r2SCAN meta-GGA run on Ga₂In₃Ba₃ (No. 194) finished: nearest neighbours (In–Ga) = 2.88 Å, nearest neighbours (Ba–Ga) = 3.38 Å
r2SCAN+rVV10 run on Bi₂Sc₃ (No. 83) finished: nearest neighbours (Sc–Bi) = 2.92 Å
r2SCAN+U run on BaCoCm2O5 (Immm) finished: nearest neighbours (Co–O) = 1.90 Å, nearest neighbours (Cm–O) = 2.33 Å, nearest neighbours (Ba–O) = 2.95 Å
r2SCAN meta-GGA run on Zn₂Ra₂FrF₉ (No. 160) finished: nearest neighbours (Zn–F) = 1.97 Å, nearest neighbours (Ra–F) = 2.80 Å, nearest neighbours (Fr–F) = 3.02 Å
r2SCAN meta-GGA run on RhMoV₂ (No. 123) finished: nearest neighbours (V–Mo) = 2.63 Å, nearest neighbours (V–Rh) = 2.63 Å
r2SCAN meta-GGA run on Ag₂CuPt₃ (No. 164) finished: nearest neighbours (Pt–Cu) = 2.62 Å, nearest neighbours (Ag–Ag) = 2.77 Å, nearest neighbours (Pt–Pt) = 2.77 Å
r2SCAN+U run on FeCaF₄ (No. 140) finished: nearest neighbours (Fe–F) = 2.02 Å, nearest neighbours (Ca–F) = 2.33 Å
r2SCAN meta-GGA run on Co₈VZr₃ (No. 160) finished: nearest neighbours (Co–Co) = 2.41 Å, nearest neighbours (Zr–Co) = 2.75 Å, nearest neighbours (V–Co) = 2.81 Å
r2SCAN+rVV10 run on SiH₂Br₂ (No. 43) finished: nearest neighbours (Si–H) = 1.47 Å, nearest neighbours (Si–Br) = 2.22 Å
r2SCAN meta-GGA run on Au₃Pd₂Ba₃ (No. 63) finished: nearest neighbours (Pd–Au) = 2.73 Å, nearest neighbours (Ba–Pd) = 3.31 Å
r2SCAN meta-GGA run on K₂IF₇ (No. 15) finished: nearest neighbours (I–F) = 2.02 Å, nearest neighbours (K–F) = 2.62 Å
r2SCAN meta-GGA run on HfTi2Pd4Sb4 (I-42m) finished: nearest neighbours (Pd–Sb) = 2.64 Å, nearest neighbours (Ti–Pd) = 2.64 Å, nearest neighbours (Hf–Pd) = 2.67 Å
r2SCAN+U run on Ca2CuF6 (P42/mnm) finished: nearest neighbours (Cu–F) = 1.94 Å, nearest neighbours (Ca–F) = 2.20 Å
r2SCAN+rVV10 run on InCdPbBr₅ (No. 15) finished: nearest neighbours (Cd–Br) = 2.61 Å, nearest neighbours (Pb–Br) = 2.94 Å, nearest neighbours (In–Br) = 3.07 Å
r2SCAN meta-GGA run on TcKCsF₆ (No. 163) finished: nearest neighbours (Tc–F) = 1.95 Å, nearest neighbours (K–F) = 2.64 Å, nearest neighbours (Cs–F) = 3.01 Å
r2SCAN+U run on V₄GaCu₃O₁₄ (No. 1) finished: nearest neighbours (V–O) = 1.63 Å, nearest neighbours (Ga–O) = 1.87 Å, nearest neighbours (Cu–O) = 1.91 Å
r2SCAN+rVV10 run on Bi₃Ho₅ (No. 62) finished: nearest neighbours (Ho–Bi) = 3.06 Å
r2SCAN meta-GGA run on V7Al (R-3m) finished: nearest neighbours (V–V) = 2.52 Å, nearest neighbours (V–Al) = 2.61 Å
r2SCAN+U run on CoNiLa₂O₆ (No. 14) finished: nearest neighbours (Co–O) = 1.90 Å, nearest neighbours (Ni–O) = 2.01 Å, nearest neighbours (La–O) = 2.42 Å
r2SCAN+rVV10 run on InTeAt (No. 14) finished: nearest neighbours (In–Te) = 2.80 Å, nearest neighbours (In–At) = 2.81 Å
r2SCAN+rVV10 run on HAsO₃ (metaarsenic acid) (No. 14) finished: nearest neighbours (H–O) = 0.99 Å, nearest neighbours (As–O) = 1.71 Å
r2SCAN+U run on Na3FeRh2O6 (C2/m) finished: nearest neighbours (Fe–O) = 2.06 Å, nearest neighbours (Rh–O) = 2.07 Å, nearest neighbours (Na–O) = 2.35 Å
r2SCAN+rVV10 run on VCsSe₂S (No. 2) finished: nearest neighbours (V–S) = 2.21 Å, nearest neighbours (V–Se) = 2.33 Å, nearest neighbours (Se–Se) = 2.46 Å, nearest neighbours (Cs–S) = 3.41 Å
r2SCAN meta-GGA run on Zn₂TiHf (No. 123) finished: nearest neighbours (Ti–Zn) = 2.71 Å, nearest neighbours (Hf–Zn) = 2.84 Å
r2SCAN meta-GGA run on In₃Pd₁₂Ta (No. 123) finished: nearest neighbours (Pd–Pd) = 2.74 Å, nearest neighbours (Ta–Pd) = 2.74 Å, nearest neighbours (Pd–In) = 2.80 Å
r2SCAN meta-GGA run on Bi₂Ni₇MnAs₂ (No. 139) finished: nearest neighbours (Ni–As) = 2.29 Å, nearest neighbours (Mn–Ni) = 2.52 Å, nearest neighbours (Ni–Ni) = 2.52 Å, nearest neighbours (Ni–Bi) = 2.63 Å
r2SCAN meta-GGA run on WTiP (No. 189) finished: nearest neighbours (W–P) = 2.39 Å, nearest neighbours (Ti–P) = 2.62 Å
r2SCAN meta-GGA run on V₂GaLaO₈ (No. 164) finished: nearest neighbours (V–O) = 1.65 Å, nearest neighbours (Ga–O) = 1.95 Å, nearest neighbours (La–O) = 2.52 Å
r2SCAN meta-GGA run on In₃CuCa (No. 107) finished: nearest neighbours (Cu–In) = 2.53 Å, nearest neighbours (Ca–Cu) = 3.37 Å
r2SCAN meta-GGA run on CuV₃Ta₂ (No. 194) finished: nearest neighbours (V–V) = 2.36 Å, nearest neighbours (V–Cu) = 2.55 Å, nearest neighbours (Ta–Cu) = 2.88 Å
r2SCAN+U run on Cr₃Mn₂Co₃O₁₆ (No. 8) finished: nearest neighbours (Cr–O) = 1.81 Å, nearest neighbours (Co–O) = 1.84 Å, nearest neighbours (Mn–O) = 1.87 Å
r2SCAN meta-GGA run on Ir₅Mo (No. 65) finished: nearest neighbours (Mo–Ir) = 2.67 Å, nearest neighbours (Ir–Ir) = 2.68 Å